Sn$_2$Ni$_2$BaO$_7$ (I4/mmm); r2SCAN+rVV10 (remark: not the ground state); E$_{form}$ -1.89 eV/atom
RbCsTe$_2$ (Pmc2$_1$), under biaxial strain of +1% in the (001) plane; HSE06; computed lowest direct band-gap energy E$_{dir}$ 1.892 eV
CuCoTi (Cmcm); r2SCAN; Debye temperature from elastic constants 424.5 K
MoVSi$_2$ (Pmm2); r2SCAN+rVV10; softest optical mode frequency at q = 0 (negative if unstable) 170.1 cm⁻¹